At the r²SCAN+rVV10 level, a single Au adatom on Rh(100) (remark: the program warned about an electronic state) shows an adatom–Rh bond length (shortest) at the lowest-barrier diffusion transition state of 2.57 Å, an adatom height at the transition state of the easiest hop, relative to the clean surface's outermost atom of 2.15 Å, a q_Bader at the saddle point of the easiest hop of -0.20 e and a Hirshfeld spin moment (absolute value) of the diffusing adatom at the top of the lowest hopping barrier of 0.00 Bohr magnetons.